{"formula": "cubic Na2AuBr", "sg": "Fm-3m, #225", "xc": "PET-MAD-S 1.6 (machine-learned potential)", "atomic volume [Å3/atom]": 24.2}